Calculated properties

PBEsol on r2SCAN geometries gives Ca solute in titanium (#194) (remark: the same calculation in r2SCAN missed its lab check on differences between solutes; this route is in doubt) an equilibrium activation energy of diffusion by vacancies, from its most stable site of 2.44 eV.

BEEF-vdW on rescaled rev-vdW-DF2 geometries predicts that F migration (outward) at Al3Ti(110) (Al termination) (θ_F = 5.7 nm⁻² (4 atoms/cell), least-bound atom, IS: lowest minimum at depth 2.15–5 Å, FS: lowest subsurface minimum at depth ≤ 2.15 Å, rest of the adlayer still adsorbed) (remark: not checked against measurements; not the effective barrier, as the route passes a lower minimum that would trap the atom) has an energy of the saddle point relative to the starting site (without zero-point energy) of 0.06 eV.

DFT (r2SCAN) predicts that an O atom (bonded to 4 Zn; 3.02 Å from the defect) at an O vacancy with one H 4.1 Å away (charge -1; as H on metal; the missing O was bonded to 1 In and 3 Zn; the metals nearest to the vacant site are In at 1.4 Å, Zn at 1.8 Å, Zn at 2.1 Å, Zn at 2.7 Å and Zn at 3.3 Å) in amorphous indium-zinc oxide (1:3 In:Zn) (remark: not checked against measurements; a learned potential made the glass; it may ionize in a larger cell; metals trap two of the electrons, and in HSE06 such forms are almost never as stable as charge +1; without the cell's charged background, about 0.2 eV higher per unit of positive charge; with the core hole its sign may differ) has an initial-state O 1s binding-energy shift (relative to its element's mean in the defect-free film) of -0.42 eV and an initial-state O 1s binding-energy shift (relative to the same atom without the defect) of 0.12 eV.

G0W0@ωB97X-D3(BJ)//ωB97X-D3(BJ) gives gaseous MoCl2 (name: molybdenum dichloride) (remark: not checked against measurements) a binding energy of occupied level 7 (counted from the highest, with levels of like energy grouped) of 12.9 eV, a binding energy of occupied level 8 (counted from the highest, with levels of like energy grouped) of 13.3 eV, a binding energy of occupied level 9 (counted from the highest, with levels of like energy grouped) of 13.7 eV and a binding energy of occupied level 10 (counted from the highest, with levels of like energy grouped) of 24.4 eV.

r2SCAN+rVV10 predicts that the reaction HBr(g) → Br(surface) + 1/2 H2(g) on Br-covered Ir(100) at a coverage of 13.6 Br atoms/nm², starting from the clean surface (surface unit cell of 1.18 nm²) (remark: this method missed its lab check; a rebuilt layer, which a real surface needn't reach) has a mean reaction energy (from zero up to this coverage) of -0.83 eV.

PBEsol on r2SCAN geometries gives an Ge atom occupying an W site in amorphous Ta40W35Si25 (mean value over the sites sampled) (remark: not checked against measurements; a learned potential made the glass; only 1 site gave a value; sites were chosen for an easy hop of the host's atom) a binding energy to a neighbouring W vacancy (positive if they attract) of 0.31 eV, a barrier to hop into a neighbouring W vacancy of 1.31 eV and an activation energy of the vacancy hop relative to W's own (barrier difference less binding) of -1.74 eV.

r2SCAN-D4/SMD//B3LYP-D4 gives the aqueous oxidation of the Si-H bond of SiH-H on an edge of a ten-atom cage cut from silicon and capped with H, as on a (100) face (a cluster model of silicon) by H2SO5 (+3 explicit H2O, [preassociated etchant] = 1 M, one-step oxidation) (remark: this method missed its lab check) a Gibbs energy of the reactant complex relative to the separated reactants (25 °C) of 32.5 kJ/mol, a Gibbs energy of the transition state relative to the separated reactants (Si-O forms, H-O forms, Si-H breaks, O-O breaks and H transfer, 25 °C) of 76.2 kJ/mol and a Gibbs energy of the product complex relative to the separated reactants (25 °C) of -391.3 kJ/mol.

HSE06 on r2SCAN geometries gives an O atom (bonded to 2 In and 2 Ga; 3.61 Å from the defect) at interstitial H (charge +1; as a hydroxyl; nearest metals Ga at 2.5 Å, In at 2.6 Å, Ga at 2.6 Å, In at 2.7 Å and In at 2.9 Å) in amorphous indium-gallium oxide (1:2 In:Ga) (remark: such values missed their lab check; a learned potential made the glass) a quadrupole coupling C_Q of ¹⁷O of 3.87 MHz.